Crystal & Symmetry & System & Functional & Longest Ag–X distance (X = first-shell neighbor) [angstrom] & out-of-plane strain ε⊥ for the (001) orientation [%] \\
\hline
Ag3Cu3Sn2 & Pmm2 & +2% biaxial strain in the (001) plane & PBEsol & 3.078 & -2.629 \\